DFT results

According to RPBE, H migration by the interstitial mechanism in hcp Co [P63/mmc] (path: the lowest for long-range travel) (remark: a rival form or path lies close; this method missed its lab check) has a ΔVm (> 0 if the migration barrier rises under compression) of 1.2 Å^3, a strain derivative of the migration barrier for biaxial strain in the (001) plane (tensile positive) of -5 meV/%, a lowest (signed) strain coefficient of the migration energy among orientations, under uniaxial tension along [100] of -16 meV/% and a highest change in migration barrier per unit tensile strain over all orientations, uniaxial stress along [100] of 6 meV/%.
According to HSE06 hybrid DFT, migration of the Mn interstitial in HfZrO4 [Pc, monoclinic] (an ordered alloy, path: the lowest for long-range travel along one line, charge 0) (remark: a change of spin could lower the barrier; a rival form or path lies close; not checked against measurements) has a ΔVm (> 0 if the migration barrier rises under compression) of 5.4 Å^3.
At the HSE06 hybrid DFT level, migration of the Zn interstitial in diamond cubic Si [Fd-3m, cubic] (path: the lowest for long-range travel, charge +2) (remark: the same calculation in r2SCAN missed its lab check) shows a ΔVm (> 0 if the migration barrier rises under compression) of 3.6 Å^3, a strain derivative of the migration barrier for biaxial strain in the (001) plane (tensile positive) of -28 meV/%, a lowest (signed) strain coefficient of the migration energy among orientations, under uniaxial tension along [110] of -22 meV/% and a highest change in migration barrier per unit tensile strain over all orientations, uniaxial stress along [110] of -5 meV/%.
According to RPBE, diffusion of the Si_Ir-V_Ir complex in fcc Ir (path: the lowest for long-range travel) (remark: the same calculation in PBEsol missed its lab check) has a ΔVm (> 0 if the migration barrier rises under compression) of 3.0 Å^3, a strain derivative of the migration barrier for biaxial strain in the (111) plane (tensile positive), minimum over orientations of -149 meV/%, a dE_m/dε for in-plane biaxial strain, (111) plane (ε > 0 in tension, max. over orientations) of -12 meV/%, a lowest (signed) strain coefficient of the migration energy among orientations, under uniaxial tension along [100] of -99 meV/% and a highest change in migration barrier per unit tensile strain over all orientations, uniaxial stress along [100] of 7 meV/%.